r²SCAN+rVV10 gives the band of the rock of CH3 bonded to Si (mixed with the antisymmetric Si-C stretch of CH3 bonded to Si; the 3rd highest in wavenumber of 3 such; 2 modes per cell) at the reacting site before the step O-SiMe3* + MoO2Cl2 → O-MoO2Cl* + SiMe3Cl (earlier: SiMe3(NMe2) binds at O-H and loses NMe2 as HNMe2) on α-cristobalite SiO2(101) slab bearing 4.9 single silanols (≡Si-OH) per square nanometer of surface (1.6 nm² cell) (remark: such values missed their lab check in r2SCAN+rVV10; less sure, as it couples to atoms that were held) a minimum harmonic wavenumber among the band's modes of 665 cm-1 and a highest harmonic frequency in the band of 694 cm-1.